Computed values

With DFT (r2SCAN), we obtain for Y3C4 [P4/mnc, tetragonal] a single-axis rms displacement u_rms (Y, 0 K) of 0.036 Å and a single-axis rms displacement u_rms (C, 0 K) of 0.061 Å.

Calculations on W2BaTeO9 [P21, monoclinic] with DFT (r2SCAN) yield a single-axis rms displacement u_rms (Ba, 0 K) of 0.042 Å, a single-axis rms displacement u_rms (W, 0 K) of 0.030 Å, a single-axis rms displacement u_rms (Te, 0 K) of 0.034 Å and a single-axis rms displacement u_rms (O, 0 K) of 0.060 Å.

Calculations on Ca3Na2Si3O10 [C2/c, monoclinic] with DFT (r2SCAN) yield a single-axis rms displacement u_rms (Na, 0 K) of 0.065 Å, a single-axis rms displacement u_rms (Ca, 0 K) of 0.048 Å, a single-axis rms displacement u_rms (Si, 0 K) of 0.042 Å and a single-axis rms displacement u_rms (O, 0 K) of 0.058 Å.

Calculations on Sc2CuB4O10 [P21/c, monoclinic] with DFT (r2SCAN) yield a single-axis rms displacement u_rms (Cu, 0 K) of 0.039 Å, a single-axis rms displacement u_rms (Sc, 0 K) of 0.041 Å, a single-axis rms displacement u_rms (B, 0 K) of 0.048 Å and a single-axis rms displacement u_rms (O, 0 K) of 0.049 Å.

With r2SCAN+rVV10, we obtain for C15 Bi2Rb a single-axis rms displacement u_rms (Rb, 0 K) of 0.055 Å and a single-axis rms displacement u_rms (Bi, 0 K) of 0.040 Å.

Calculations on Rb3CrCl6 [R-3c] with r2SCAN+U+rVV10 yield a single-axis rms displacement u_rms (Rb, 0 K) of 0.055 Å, a single-axis rms displacement u_rms (Cr, 0 K) of 0.046 Å and a single-axis rms displacement u_rms (Cl, 0 K) of 0.062 Å.

With r2SCAN+U, we obtain for CrCoLa2O6 [R-3, rhombohedral] a single-axis rms displacement u_rms (La, 0 K) of 0.033 Å, a single-axis rms displacement u_rms (Co, 0 K) of 0.033 Å, a single-axis rms displacement u_rms (Cr, 0 K) of 0.035 Å and a single-axis rms displacement u_rms (O, 0 K) of 0.057 Å.

Calculations on CaSO3 [P21/c] with DFT (r2SCAN) yield a single-axis rms displacement u_rms (Ca, 0 K) of 0.049 Å, a single-axis rms displacement u_rms (S, 0 K) of 0.044 Å and a single-axis rms displacement u_rms (O, 0 K) of 0.062 Å.

Calculations on AgBa2TeO6 [I4/m, tetragonal] with DFT (r2SCAN) yield a single-axis rms displacement u_rms (Ag, 0 K) of 0.036 Å, a single-axis rms displacement u_rms (Ba, 0 K) of 0.038 Å, a single-axis rms displacement u_rms (Te, 0 K) of 0.029 Å and a single-axis rms displacement u_rms (O, 0 K) of 0.063 Å.

With r2SCAN+U, we obtain for CoLa2GeO6 [P21/c, monoclinic] a single-axis rms displacement u_rms (La, 0 K) of 0.033 Å, a single-axis rms displacement u_rms (Co, 0 K) of 0.038 Å, a single-axis rms displacement u_rms (Ge, 0 K) of 0.032 Å and a single-axis rms displacement u_rms (O, 0 K) of 0.057 Å.

With DFT (r2SCAN), we obtain for NbGa3Ba3Si2O14 [P321, trigonal] a single-axis rms displacement u_rms (Ba, 0 K) of 0.037 Å, a single-axis rms displacement u_rms (Ga, 0 K) of 0.038 Å, a single-axis rms displacement u_rms (Nb, 0 K) of 0.034 Å, a single-axis rms displacement u_rms (Si, 0 K) of 0.042 Å and a single-axis rms displacement u_rms (O, 0 K) of 0.060 Å.

With DFT (r2SCAN), we obtain for K2PtN4O8Br2 [P21/c, monoclinic] a single-axis rms displacement u_rms (K, 0 K) of 0.066 Å, a single-axis rms displacement u_rms (Pt, 0 K) of 0.034 Å, a single-axis rms displacement u_rms (N, 0 K) of 0.059 Å, a single-axis rms displacement u_rms (Br, 0 K) of 0.051 Å and a single-axis rms displacement u_rms (O, 0 K) of 0.077 Å.